Compound	Case	Theory	Mean bond length ⟨La–OH⟩ [Å]	Average La–OH₂ bond length [Å]	Average number of hydrogen bonds donated to outer-sphere water molecules	Mean H-bond count with outer waters (solute as acceptor)
[La(OH)2(H2O)6]⁺(aq)	square antiprismatic, singlet	B3LYP-D4/C-PCM with 12 explicit outer waters	2.486	2.698	11.5	8